Simulation summary

compound  space group  case  functional  remark  result
Ti2MoRu  P4/mmm, tetragonal  neutral Ti vacancy (V_Ti), 32 atoms per supercell  r2SCAN  -  electronic density of states near the Fermi level (within about 0.4 eV) 0.760 states/eV per atom
hR24-WB3  R-3m  Al substituting for B, 1 in 24  optB88-vdW  -  electronic density of states near the Fermi level (within about 0.4 eV) 0.115 states/eV per atom
Fe4Co3NiB4  Amm2, orthorhombic  -  r2SCAN  -  electronic density of states near the Fermi level (within about 0.4 eV) 0.541 states/eV per atom; spin polarization near the Fermi level -52.62 %; largest on-site spin moment 2.574 μB
CaMo6S8  R-3  -  HSE06  -  electronic density of states near the Fermi level (within about 0.4 eV) 0.420 states/eV per atom
Ag4Cu3Al  R3m, rhombohedral  -  vdW-DF3-opt1  -  electronic density of states near the Fermi level (within about 0.4 eV) 0.288 states/eV per atom
Ca2HfZrSb4  P2/m, monoclinic  -  optB88-vdW  -  electronic density of states near the Fermi level (within about 0.4 eV) 0.254 states/eV per atom
Hf2TiCrN4  I-4m2, tetragonal  -  HSE06  -  electronic density of states near the Fermi level (within about 0.4 eV) 0.266 states/eV per atom; spin polarization near the Fermi level 16.82 %; largest on-site spin moment 2.992 μB
Co4NiCu  P-6, hexagonal  neutral Co-on-Ni antisite (Co_Ni), 36 atoms per supercell  PBEsol  -  electronic density of states near the Fermi level (within about 0.4 eV) 1.004 states/eV per atom; spin polarization near the Fermi level -64.96 %; total magnetization of the cell 43.19 μB; largest on-site spin moment 1.677 μB
Rh4InAl3  P4/mmm, tetragonal  -  PBEsol  doubtful: the average over energy may be far from the value at the Fermi level itself, and can even change the other way  electronic density of states near the Fermi level (within about 0.4 eV) 0.327 states/eV per atom
SrLa2Ag  P4mm, tetragonal  -  r2SCAN+SOC  -  electronic density of states near the Fermi level (within about 0.4 eV) 1.156 states/eV per atom
La5In2As  I4/mcm, tetragonal  neutral La vacancy (V_La) (14-fold site), 32 atoms per supercell  PBEsol  -  electronic density of states near the Fermi level (within about 0.4 eV) 0.926 states/eV per atom
Mg3RuO6  R-3, rhombohedral  Mn dopant on a Ru site (Mn_Ru) (site 2 of 2), 1 in every 4 substituted  HSE06  doubtful: the average over energy may be far from the value at the Fermi level itself, and can even change the other way  electronic density of states near the Fermi level (within about 0.4 eV) 0.135 states/eV per atom
Pt5SnP  P4/mmm, tetragonal  -  r2SCAN+SOC  -  electronic density of states near the Fermi level (within about 0.4 eV) 0.361 states/eV per atom
LaSc3Al8  Cm, monoclinic  -  r2SCAN-L  -  electronic density of states near the Fermi level (within about 0.4 eV) 0.568 states/eV per atom
Sc5ZrIn4  P4/mmm  neutral In-on-Zr antisite, 40-atom cell  TASK  -  electronic density of states near the Fermi level (within about 0.4 eV) 0.734 states/eV per atom
Zr3MnAl3Si2  P-62m  neutral Zr-on-Si antisite, 27-atom cell  r2SCAN+rVV10  -  electronic density of states near the Fermi level (within about 0.4 eV) 0.527 states/eV per atom